NbN/Al0.86Sc0.14N/NbN stack in short circuit ((0001)-oriented wurtzite film, Nb-terminated (111) electrodes), 8 cation monolayers, alloy ordered with zigzag chains of the minor cation, misfit taken up by straining the rocksalt NbN, atomically abrupt interfaces, no domain walls, numbering starts at the interface with negative polarization charge by r²SCAN+rVV10 (remark: not checked against measurements) => mean cation Bader charge in cation plane 1 2.29 e, mean cation Bader charge in cation plane 2 2.32 e, mean cation Bader charge in cation plane 3 2.32 e, mean cation Bader charge in cation plane 4 2.32 e, mean cation Bader charge in cation plane 5 2.32 e, mean cation Bader charge in cation plane 6 2.32 e
a shorted capacitor of wurtzite AlN (0001) between Ti-ended TiN(111) electrodes, 8 cation planes thick, rock-salt TiN strained to fit the film, abrupt single-domain model, with 1 N added for each outermost cation at its top interface, polarized toward the top interface, planes counted from the interface that the polarization points away from by r²SCAN+rVV10 (remark: not checked against measurements) => mean cation Bader charge in cation plane 1 2.39 e, mean cation Bader charge in cation plane 2 2.40 e, mean cation Bader charge in cation plane 3 2.40 e, mean cation Bader charge in cation plane 4 2.40 e, mean cation Bader charge in cation plane 5 2.40 e, mean cation Bader charge in cation plane 6 2.40 e
ferroelectric orthorhombic (Pca2_1) Hf0.5Zr0.5O2(111) sandwiched between short-circuited Pt(111) electrodes, 10 cation layers, ordered alloy, fcc Pt strained to match the film, abrupt interfaces, single domain, polarization referenced to cubic fluorite, layers numbered along the polarization direction by r²SCAN+rVV10 (remark: not checked against measurements; an electrode reconstructed) => mean cation Bader charge in cation plane 1 2.62 e, mean cation Bader charge in cation plane 2 2.67 e, mean cation Bader charge in cation plane 3 2.67 e, mean cation Bader charge in cation plane 4 2.67 e, mean cation Bader charge in cation plane 5 2.67 e, mean cation Bader charge in cation plane 6 2.67 e
MFM capacitor of tetragonal (P4mm) PbZr0.5Ti0.5O3 (001) with its TiC(001) top and bottom electrodes shorted, 17 cation planes thick, ending in PbO, ordered alloy, rock-salt TiC strained to fit the film, abrupt single-domain model, planes counted from the interface that the polarization points away from by r²SCAN+rVV10 (remark: not checked against measurements; the electrode is strained by up to 7.7%) => mean cation Bader charge in cation plane 1 1.34 e, mean cation Bader charge in cation plane 2 2.46 e, mean cation Bader charge in cation plane 3 1.40 e, mean cation Bader charge in cation plane 4 2.46 e, mean cation Bader charge in cation plane 5 1.40 e, mean cation Bader charge in cation plane 6 2.46 e
MFM capacitor of tetragonal (P4mm) PbZr0.5Ti0.5O3 (001) with its VN(001) top and bottom electrodes shorted, 17 cation planes thick, ending in (Zr,Ti)O2, ordered alloy, rock-salt VN strained to fit the film, abrupt single-domain model, planes counted from the interface that the polarization points away from by r²SCAN+rVV10 (remark: not checked against measurements) => mean cation Bader charge in cation plane 1 2.44 e, mean cation Bader charge in cation plane 2 1.41 e, mean cation Bader charge in cation plane 3 2.46 e, mean cation Bader charge in cation plane 4 1.40 e, mean cation Bader charge in cation plane 5 2.46 e, mean cation Bader charge in cation plane 6 1.40 e
a shorted capacitor of wurtzite Al0.67Sc0.33N (0001) between Ti-ended TiN(111) electrodes, 8 cation planes thick, ordered alloy with zigzag chains of the rarer cation, rock-salt TiN strained to fit the film, abrupt single-domain model, polarized from bottom to top, with one added N atom in the layer of cation plane 2 from the bottom, one per 55 Å², neutral cell, planes counted from the interface that the polarization points away from by r²SCAN+rVV10 (remark: not checked against measurements; the electrode is strained by up to 5.6%) => mean cation Bader charge in cation plane 1 2.16 e, mean cation Bader charge in cation plane 2 2.23 e, mean cation Bader charge in cation plane 3 2.23 e, mean cation Bader charge in cation plane 4 2.23 e, mean cation Bader charge in cation plane 5 2.23 e, mean cation Bader charge in cation plane 6 2.23 e
a shorted capacitor of polar (Pca21) Hf0.5Zr0.5O2 (001) between Cu(111) electrodes, 8 cation planes thick, ordered alloy, fcc Cu strained to fit the film, abrupt single-domain model, polarization counted from cubic fluorite, polarized from bottom to top, with one O moved from the film's outermost layer into the electrode at the bottom interface, one per 79 Å², neutral cell, planes counted from the interface that the polarization points away from by r²SCAN+rVV10 (remark: not checked against measurements; the moved atom left the layer that it was put in) => mean cation Bader charge in cation plane 1 2.59 e, mean cation Bader charge in cation plane 2 2.67 e, mean cation Bader charge in cation plane 3 2.67 e, mean cation Bader charge in cation plane 4 2.68 e, mean cation Bader charge in cation plane 5 2.68 e, mean cation Bader charge in cation plane 6 2.68 e
ferroelectric Pca2_1 Hf0.5Zr0.5O2(001) film sandwiched between N-terminated TiN(111) electrodes under short-circuit conditions, 8 cation planes thick, ordered alloy, rock-salt TiN strained to fit the film, abrupt single-domain model, polarization counted from cubic fluorite, with 1/2 O added and 1/2 H added for each outermost cation at its top interface, polarized toward the top interface, planes counted from the interface that the polarization points away from by r²SCAN+rVV10 (remark: not checked against measurements; an electrode reconstructed) => mean cation Bader charge in cation plane 1 2.62 e, mean cation Bader charge in cation plane 2 2.67 e, mean cation Bader charge in cation plane 3 2.67 e, mean cation Bader charge in cation plane 4 2.67 e, mean cation Bader charge in cation plane 5 2.67 e, mean cation Bader charge in cation plane 6 2.67 e